formula & symmetry & method & result \\
\hline
MnIF & P21/c & r2SCAN+U+rVV10 & electron effective mass along the b axis 4.6 m_0; effective electron mass in the c direction 6.1 m_0 \\
SrRh2P2 & P3221 & DFT (r2SCAN) & V/N 18.5 Å³/atom \\
CdHF$_{3}$ & P2$_{1}$/c & DFT (r2SCAN) & ΔE(VB1–VB2) 0.00 eV \\
Rb3ScNb2O8 & P-3m1 & DFT (r2SCAN) & average electron effective mass 1.20 m_0 \\